Simulation summary

Within G0W0@ωB97X-D3(BJ)//ωB97X-D3(BJ), gaseous TeCl(NEtMe) (name: chloro(ethylmethylamido)tellurium) (remark: not checked against measurements) is found to have a binding energy of occupied level 14 (counted from the highest, with levels of like energy grouped) of 20.6 eV, a binding energy of occupied level 15 (counted from the highest, with levels of like energy grouped) of 22.2 eV, a binding energy of occupied level 16 (counted from the highest, with levels of like energy grouped) of 24.2 eV, a binding energy of occupied level 17 (counted from the highest, with levels of like energy grouped) of 24.5 eV and a binding energy of occupied level 18 (counted from the highest, with levels of like energy grouped) of 28.2 eV. gaseous InCl2(dmp) (name: dichloro(3-dimethylaminopropyl)indium) was studied in G0W0@ωB97X-D3(BJ)//ωB97X-D3(BJ) (remark: not checked against measurements), where its binding energy of occupied level 14 (counted from the highest, with levels of like energy grouped) equals 17.4 eV, its binding energy of occupied level 15 (counted from the highest, with levels of like energy grouped) equals 19.5 eV, its binding energy of occupied level 16 (counted from the highest, with levels of like energy grouped) equals 21.1 eV, its binding energy of occupied level 17 (counted from the highest, with levels of like energy grouped) equals 22.7 eV, its binding energy of occupied level 18 (counted from the highest, with levels of like energy grouped) equals 22.9 eV and its binding energy of occupied level 19 (counted from the highest, with levels of like energy grouped) equals 23.4 eV. Within G0W0@ωB97X-D3(BJ)//ωB97X-D3(BJ), gaseous In(hmds) (name: (bis(trimethylsilyl)amido)indium) (remark: not checked against measurements) is found to have a binding energy of occupied level 14 (counted from the highest, with levels of like energy grouped) of 21.8 eV, a binding energy of occupied level 15 (counted from the highest, with levels of like energy grouped) of 22.1 eV, a binding energy of occupied level 16 (counted from the highest, with levels of like energy grouped) of 22.8 eV, a binding energy of occupied level 17 (counted from the highest, with levels of like energy grouped) of 23.5 eV, a binding energy of occupied level 18 (counted from the highest, with levels of like energy grouped) of 24.0 eV and a binding energy of occupied level 19 (counted from the highest, with levels of like energy grouped) of 24.6 eV. gaseous InCl2(NH2) (name: amidodichloroindium) was studied in G0W0@ωB97X-D3(BJ)//ωB97X-D3(BJ) (remark: not checked against measurements), where its binding energy of occupied level 14 (counted from the highest, with levels of like energy grouped) equals 26.2 eV and its binding energy of occupied level 15 (counted from the highest, with levels of like energy grouped) equals 27.3 eV. gaseous AlCl3(NMe3) (name: trichloro(trimethylamine)aluminium) was studied in G0W0@ωB97X-D3(BJ)//ωB97X-D3(BJ) (remark: not checked against measurements), where its binding energy of occupied level 14 (counted from the highest, with levels of like energy grouped) equals 24.3 eV, its binding energy of occupied level 15 (counted from the highest, with levels of like energy grouped) equals 24.3 eV, its binding energy of occupied level 16 (counted from the highest, with levels of like energy grouped) equals 24.6 eV and its binding energy of occupied level 17 (counted from the highest, with levels of like energy grouped) equals 30.4 eV. gaseous Ga(SMe)3 (name: tris(methanethiolato)gallium) was studied in G0W0@ωB97X-D3(BJ)//ωB97X-D3(BJ) (remark: not checked against measurements), where its binding energy of occupied level 14 (counted from the highest, with levels of like energy grouped) equals 26.3 eV. Within G0W0@ωB97X-D3(BJ)//ωB97X-D3(BJ), gaseous GaBr3(NCMe) (name: (acetonitrile)tribromogallium) (remark: not checked against measurements) is found to have a binding energy of occupied level 14 (counted from the highest, with levels of like energy grouped) of 27.0 eV, a binding energy of occupied level 15 (counted from the highest, with levels of like energy grouped) of 27.1 eV and a binding energy of occupied level 16 (counted from the highest, with levels of like energy grouped) of 31.0 eV. Within G0W0@ωB97X-D3(BJ)//ωB97X-D3(BJ), gaseous In(iPr)3 (name: triisopropylindium) (remark: not checked against measurements) is found to have a binding energy of occupied level 14 (counted from the highest, with levels of like energy grouped) of 23.5 eV and a binding energy of occupied level 15 (counted from the highest, with levels of like energy grouped) of 24.4 eV.